Computed values

AlCu4In3Se8 (space group P1), Pb-on-In substitution (site 1 of 3), 1 in 6 by r²SCAN+SOC (remark: doubtful: it includes the strain energy of another functional's geometry) -> substitution energy E_sub 1.37 eV
CuFSSr (space group P4/nmm), Se-on-F substitution, 1 in 8 by SCAN+rVV10 (remark: doubtful: it includes the strain energy of another functional's geometry) -> substitution energy E_sub 7.54 eV
Ag5Pt7 (space group P2/m), Au-on-Ag substitution (next to 5 Ag and 7 Pt), 1 in 10 by r²SCAN+D3(BJ) -> substitution energy E_sub -0.05 eV
BaAg2GeSe4 (space group I222), Ga substituting for Ge, 1 in 4 by MACE-MPA-0 (machine-learned potential) -> substitution energy E_sub -0.67 eV
Al11RuY (space group C2/m), Lu-on-Y substitution, 1 in 4 by GGA-PBEsol -> substitution energy E_sub 0.44 eV
Fe2Co3Pt2Ni (space group C2), B substituting for Ni, 1 in 4 by MACE-MPA-0 (machine-learned potential) -> substitution energy E_sub 1.51 eV
CNSc4Se2 (space group P2/m), vanadium-on-Sc substitution (next to 2 C and 1 N), 1 in 16 by r²SCAN -> substitution energy E_sub 1.84 eV
Fe5Co (space group P4/mmm), Cu substituting for Co, 1 in 4 by r²SCAN (remark: doubtful: it includes the strain energy of another functional's geometry) -> substitution energy E_sub 1.21 eV